Calculated properties

LiTlNpS3 (No. 63); DFT-r2SCAN; nearest neighbours (Li–S): 2.39 Å; nearest neighbours (Np–S): 2.70 Å; nearest neighbours (Tl–S): 3.17 Å